crystal  space group  system  method  result
Co2Pd2Ni  I4mm  (110) surface, 3.7 Å film  r²SCAN  ⟨d_NN⟩ 2.377 Å; film thickness t from the outermost nuclear positions 2.034 Å; minimum nearest-neighbour distance 2.294 Å
Y5Au2Sb  I4/mcm  Ag_Au, substitution level 1/8  r²SCAN  near-Fermi-level density of states (DOS, window half-width ≈ 0.4 eV) 0.784 states/eV per atom
Mg2Cd2S3Se  Amm2  -  WC  atomic volume 24.4 Å^3/atom
Hf3NiGe2  Pnma  (100) facet, d_slab = 10.6 Å  HISS  calculated band-gap energy 0.00 eV